Calculated properties

Q: What does GGA-PBEsol give for the (010) surface of Ca2GaSn (Amm2) (9.1 Å film)?
A: The average nearest-neighbour interatomic distance is 2.901 angstrom, the extent of the slab's atomic coordinates along the surface normal is 6.589 angstrom and the minimum nearest-neighbour distance is 2.679 angstrom.